First-principles data

Within HSE12s, the (010) surface of La5IrGa2 (space group Pbam) (18.1 Å film) is found to have a work function of 2.7 eV.